Calculated properties

- NbMo5 [Cmmm]: DFT (r2SCAN) magnetic moment per atom 0.00 μB per atom
- ZnLiGe [P6̄m2]: DFT (r2SCAN) magnetic moment per atom 0.00 μB per atom